Crystal; Space group; System; Functional; Remark; Result
bare α-Al2O3(0001); -; ordered monolayer of the carboxylic acid C5H10O2 (R-COOH → RCOO* + H*, R = butyl, H* on a surface anion), 5.11 molecules per nm², 1 per cell; rev-vdW-DF2; this kind of calculation missed its lab check; film thickness from the topmost atom of the uncoated substrate to the topmost atom of the monolayer, ignoring hydrogen 7.4 Å
interstitial H near the interface of SiO2 on Si(110); -; 3.4 Å into the Si from interface 2, bonded to 2 Si at charge +1, bonded to 1 Si at charge -1; HSE06 hybrid DFT; "one site in one model; a metastable level; its depth differs with its charge; this method missed its lab check"; "trap energy E_T − E_V for the +1/0 transition, referenced to the Si valence band 0.93 eV; E_CBM(Si) − ε(+1/0) 0.19 eV; trap energy E_T − E_V for the +1/0 transition, with respect to the a-SiO2 valence band 4.53 eV; conduction band minimum of amorphous SiO2 minus the (+1/0) charge transition level 2.95 eV; trap energy E_T − E_V for the 0/-1 transition, referenced to the Si valence band 0.85 eV; E_CBM(Si) − ε(0/-1) 0.27 eV"
P-for-Si substitution at the CSL interface of tetragonal MoSi2(110) and TiN(111) (Ti-terminated); -; one solute atom per 0.71 nm², matched at 4:9 surface cells, rotated by 0.1°, TiN strained by 0.9% and 0.6%; RPBE; "the same calculation in r2SCAN missed its lab check; an idealized interface, with no sites tried inside the TiN; the conductor would break within itself first"; change in Griffith work of interfacial separation per solute atom (Rice-Wang, negative if embrittling), solute on the MoSi2 fracture surface 0.14 eV
lone Li atom on a substrate-free pristine GaS single layer; -; -; HSE06+rVV10 on r2SCAN+rVV10 geometries; not checked against measurements; E_b for penetration through the sheet, from the landing site 1.15 eV
Si-Si bond cleavage in Si(SiH3)(OH)F-SiH3 (a cluster model of silicon) by OH⁻ in aqueous solution; -; 3 further explicit waters, etchant at 1 mol/L, associative path; ωB97M-V/SMD//B3LYP-D4; this method missed its lab check; "Gibbs energy of activation at 25 °C taken as the largest increase from the reactants or any preceding minimum 42.9 kJ mol⁻¹; log10 of the pseudo-first-order Eyring rate constant per bond in s⁻¹ at 25 °C and 1 mol/L etchant 5.3; log10 k_Eyring (second order, per bond, k in L mol⁻¹ s⁻¹, dilute limit, 25 °C) 9.7"
a free-standing (100) film of 6 cation layers cut from polar orthorhombic (Pca21) Hf0.5Zr0.5O2; -; polar axis c, Hf and Zr in alternate planes, 1×2 cell, bare, doped with 1 Sr for Hf and 1 O vacancy per 51 Å² cell, dopants in the second cation layer at the face with the lower vacuum level before doping; one-shot HSE06 on r2SCAN+rVV10 orbitals and geometries; "not checked against measurements; includes a lasting rearrangement of the host; the k-mesh can miss a band edge"; "ionisation energy (face with the higher vacuum level before doping) 8.36 eV; ionisation energy (face with the lower vacuum level before doping) 7.84 eV; electron affinity (face with the higher vacuum level before doping) 3.13 eV; electron affinity (face with the lower vacuum level before doping) 2.61 eV; calculated energy gap (counting any surface states) 5.23 eV"
Al(CH3)3 adsorbed on Al-terminated θ-CuAl2(001) precovered with 1.6 acac per nm²; -; 1.83 nm² cell, acac: acetylacetonate; optB88-vdW//rev-vdW-DF2; "the same calculation in rev-vdW-DF2 missed its lab check on clean surfaces; the surface itself rearranges; the clean surface's cell may differ in width; it binds differently on the clean surface"; weakening of adsorption relative to the clean surface (positive if weaker) -0.20 eV
conversion of Al(N(CH3)2)F(ad) to AlF(ad) + N(CH3)2(ad) on the mixed Al/Ir termination of IrAl(110); -; -; r2SCAN+rVV10//rev-vdW-DF2; the same calculation in rev-vdW-DF2 missed its lab check; E_TS − E_IS, with the adsorbed reactant as initial state 0.71 eV
am-In2O3; -; "O atom (bonded to 4 In; 2.60 Å from the defect) at an O vacancy holding one H (charge -1; as H on metal; the missing O was bonded to 3 In; nearest metals In at 1.8 Å, In at 1.9 Å, In at 2.2 Å, In at 3.5 Å and In at 3.5 Å)"; LAK on r2SCAN geometries; "such values missed their lab check; a learned potential made the glass; it may ionize in a larger cell; metals trap two of the electrons, and in HSE06 such forms are almost never as stable as charge +1"; electric quadrupole coupling constant C_Q of the O-17 nucleus -3.29 MHz
lone iridium adatom at a B step on Ir(111) whose edge has manganese in every second site; -; -; transition-state theory on RPBE with PBEsol's prefactor; "the same calculation in r2SCAN+rVV10 missed its lab check on barriers; the adatom is metastable, as it's lower once it enters or rearranges the surface; the added element's arrangement is assumed"; "adatom jump rate per path on the terrace at 25 °C 2.1e+06 s⁻¹; adatom jump rate per path on the terrace at 100 °C 3.6e+07 s⁻¹; adatom jump rate per path on the terrace at 250 °C 8.7e+08 s⁻¹; adatom jump rate per path on the terrace at 400 °C 5.1e+09 s⁻¹"
orthorhombic Ni2Si; Pnma; neutral silicon vacancy, removed Si referred to the pure element; r2SCAN+rVV10 on rescaled r2SCAN geometries; not checked against measurements; defect formation enthalpy ΔH_f 2.19 eV
clean (110) surface of molybdenum; -; "surface Mo atom (bonded to 10 Mo, and to O of the adsorbate; 0.2 Å above the adsorbate-free surface's top heavy atom; one of 3 alike) beside intact adsorbed Hf(OMe)4, coverage 0.89 per nm²"; r2SCAN ΔSCF on r2SCAN+rVV10 geometries; its lab check passed, but had no case like this; "Mo 3d5/2 core-electron binding energy (CEBE) from E_F on a scale anchored to one measured line 227.99 eV; Mo 3d5/2 binding energy shift relative to the substrate peak 0.09 eV; initial-state Mo 3d5/2 chemical shift referenced to the substrate signal 0.25 eV; final-state contribution to the Mo 3d5/2 core-level shift relative to the substrate peak -0.16 eV"